DFT results

At the rev-vdW-DF2 level, CH2* on Cl-precovered Ir(111), 7.8 Cl nm⁻² (lateral cell area: 1.03 nm²) (remark: the layer rearranges into a higher form than its reference, and a lower one may exist; the search may have missed a lower arrangement of the layer) shows a shortest bond from adsorbate C to surface Ir of 2.03 Å and a C-H bond length within the adsorbate of 1.10 Å.
According to PBEsol, wz-ZnO:Li,In with 16.7% Li and 16.7% In as percentages of all cation sites (unstressed, disorder represented by a single Zn32Li8In8O48 quasirandom cell) (remark: the same calculation in HSE06 missed its lab check) has a calculated band gap (counting any defect levels) of 0.34 eV.